First-principles data

| Crystal | Case | Method | Remark | Isotropic ²⁹Si hyperfine coupling a [MHz] | Axial ²⁹Si hyperfine coupling b (A∥ = a + 2b) [MHz] |
|---|---|---|---|---|---|
| silicon-I | carbon–antimony defect pair (C_i–Sb_Si), charge +2, spin 1/2, about Cs symmetry, nucleus: Si with 1 C at 1.77 Å and 2 Si at 2.29 Å, 1.77 Å from the atom with the most spin | HSE06 | the isotropic part lacks core polarization | 38.2 | 0.22 |